{"compound": "thallium gallium telluride (TlGaTe₂)", "space_group": "I4/mcm", "method": "r2SCAN+rVV10", "frequency of the softest optical mode at the Brillouin-zone center [cm⁻¹]": 22, "highest zone-centre phonon wavenumber with the longitudinal-optical (LO) correction [cm⁻¹]": 227}
{"compound": "CdInGaTe4", "space_group": "I-4", "method": "r²SCAN", "electronic dielectric permittivity εel (r2SCAN meta-GGA)": 8.81}